graphite(0001), one impact of a neutral 14 eV Ar atom, incident at 45° from the normal, on a line that passes 1.90 Å from C at the top and 0.92 Å from C at the top, slab at 0 K, depths below the host's highest atom, negative above it by r2SCAN molecular dynamics (remark: one trajectory, not a mean) => projectile KE after 58.6 fs 5.84 eV, projectile KE after 70.8 fs 5.98 eV, projectile KE after 82.8 fs 6.09 eV, projectile KE after 94.8 fs 6.11 eV, projectile KE after 106.8 fs 6.12 eV
α-cristobalite SiO2(101) with 4.9 single silanols per nm², surface O atom (bonded to Si, and to Al of the adsorbate; 0.3 Å below the adsorbate-free surface's top heavy atom) beside the adsorbed product of the step O-H* + AlMe2Cl → O-AlMeCl* + CH4, coverage 0.61 per nm² by PBEsol ΔSCF on r2SCAN+rVV10 geometries (remark: its lab check passed, but had no case like this; the product may have lower forms) => E<sub>B</sub>(O 1s) (adsorbate-free surface E<sub>vac</sub> = 0, calibrated to one experimental line) 536.89 eV, oxygen 1s core-electron binding energy shift (ΔCEBE) from the same level in the substrate -1.05 eV